Computed values

crystal	space group	case	measured	theory	remark	result
KHgAs3O6	R3	-	-	MACE-MPA-0 (machine-learned potential)	-	shear modulus (VRH average) 4.27 GPa; modulus of elasticity (Hill average) 12.03 GPa; C11 24.38 GPa; C12 18.62 GPa; C13 16.52 GPa; C33 52.89 GPa
Al3AgSn	Cm	-	-	SCAN	doubtful: it includes the strain energy of another functional's geometry	formation energy from the elements 0.10 eV/atom
La2ScFeO6	P-6m2	-	-	SevenNet-0 (machine-learned potential)	not the ground state	lowest ω_opt(Γ) (< 0 if imaginary) 64.72 1/cm
PbHgSe2	R-3m	-	-	DFT-PBEsol	doubtful	mean density of states in a window of roughly ±0.2 eV centred on EF 0.192 states/eV per atom
SnGe3	P-3m1	-	-	PET-OMat-S (machine-learned potential)	-	lowest ω_opt(Γ) (< 0 if imaginary) 33.47 1/cm
ZrPtSi2	Pmn21	+1.2% biaxial strain in the (001) plane	-	DFT-PBEsol	-	calculated band-gap energy 0.00 eV
ordered HgSe0.5Te0.5	R3m	-	-	Stillinger-Weber (force field)	-	cell volume per atom 30.8 Å³/atom
InAlO3	R3m	-	-	AM05	doubtful	direction-averaged hole mass mh (harmonic mean) 1.498 m0
AlN	P6_3/mmc	1.5 GPa	AlN (phase not stated) at ambient pressure: band gap 6.2 eV (298 K, second group's measurement, ±0.1 eV, optical absorption)	rev-vdW-DF2	-	calculated band-gap energy 1.82 eV
antifluorite Rb2S	Fm-3m	-	-	DFT-PBEsol	-	lowest ω_opt(Γ) (< 0 if imaginary) 82.31 1/cm; average high-frequency dielectric constant 3.267; direction-averaged n(0) 1.808; extraordinary minus ordinary refractive index 0.000
RhCo	R-3m	uniaxial strain ε = +2% along [1-100]	-	PW91	-	net spin moment 1.11 μB per atom
ordered Ta0.5Nb0.5Ru	P4/mmm	-	-	PET-MAD-S 1.6 (machine-learned potential)	doubtful: it relaxed to a cell whose proportions differ from the given one's by over 8%	K0 203 GPa
NaAuTe	Cmcm	fixed CuAuTe cell	-	DFT-PBE	-	mean density of states in a window of roughly ±0.2 eV centred on EF 0.064 states/eV per atom
CdSn2GeO4	Cm	on the lattice of MgSn2GeO4	-	rev-vdW-DF2	-	electron effective mass 0.97 m0
CeTi2Sn2Sb	P4mm	fixed CeTi2Ge2Sb cell	-	DFT-PBE	-	net spin moment 0.10 μB per atom
Ge2Si	P3m1	uniaxial strain ε = +1.5% along [11-20]	-	Tersoff (force field)	-	strain energy 2.189 meV per atom; uniaxial stress (tension positive) 2.157 GPa